First-principles data

## Th3Tc3Ga8 [Immm]
r2SCAN, from the Fermi surface results
average plasma frequency ωp: 2.28 eV

## Sr(ClO2)2 [Cm, #8]
DFT (r2SCAN) results
density: 3.24 g/cc
cohesive energy: 3.09 eV/atom
lab value: Sr(ClO2)2 (phase not stated): density = 3.23 g/cm³ (298 K)

## ScSiS [P4/nmm, #129]
DFT-PBEsol results
calculated energy gap: 0.00 eV

## PbAuSe [P213, #198]
DFT (r2SCAN) results
net magnetic moment μ: 0.00 μ_B/atom

## CaBeB2O5 [I-4, #82]
DFT (r2SCAN) results
high-frequency dielectric constant: 2.28
lowest zone-center optical phonon frequency: -50 cm^-1
highest optical phonon frequency for q → 0 including the nonanalytic term: 1589 cm^-1

## SrPd3Be2 [P6/mmm, #191]
DFT (r2SCAN) results
volume per atom: 15.7 Å³ per atom

## Hg3BO3 [R-3, #148]
DFT (r2SCAN) results
density: 9.02 g/cc
ΔE vs. competing phases: 29 meV per atom
cohesive energy: 3.38 eV/atom

## ScBr3 [P-31m, #162]
r2SCAN+D4 results
formation energy from the elements: -1.96 eV/atom
lab value: ScBr3 (R-3): formation enthalpy = -743.1 kJ/mol (298 K)

## BaNb2O3N2 [C2/m]
r2SCAN+rVV10 results
volume per atom: 13.7 Å³ per atom

## Pb3Sb2Te6 [C2/m, #12]
r2SCAN+rVV10 results
net magnetic moment μ: 0.00 μ_B/atom

## LiCuS4 [P2/m, #10]
DFT (r2SCAN) results
Ep,mid/Ep,max of the three principal plasma energies: 0.85
color coordinate difference a* − b*: -21

## BaZr(BO3)2 [R-3]
DFT (r2SCAN) results
density: 4.37 g/cc
ΔE vs. competing phases: -29 meV per atom
cohesive energy: 6.89 eV/atom